r²SCAN run on orthorhombic YBO₂Se (space group Cmc2₁, No. 36) finished: density = 3.60 g/cm³, energy above competing phases = -2 meV/atom, cohesive energy = 6.42 eV/atom
PBE run on monoclinic ordered K₀.₅Na₀.₅CrF₃ (space group Pc, No. 7) finished: calculated least direct gap = 0.17 eV
HSE06 run on monoclinic Bi₂PtO₂Br₄ (space group C2/m, No. 12) finished: calculated least direct gap = 2.29 eV
r²SCAN run on monoclinic CdGeO₃ (space group P2₁/c, No. 14) finished: calculated band gap = 2.1 eV
r²SCAN run on tetragonal Ba₃Fe₈As₈ (space group P4/mmm, No. 123) finished: volume = 22 Å³ per atom
r²SCAN run on rhombohedral AuSiP (space group R3m, No. 160) finished: density = 6.98 g/cm³, energy above competing phases = -118 meV/atom, cohesive energy = 4.06 eV/atom
r²SCAN run on CaYON (space group P4/mmm) finished: magnetic moment = 0.0 μB per atom
r²SCAN run on cubic B₄AsP₃ (space group P4̄3m, No. 215) finished: shear modulus = 163 GPa, Young's modulus = 367 GPa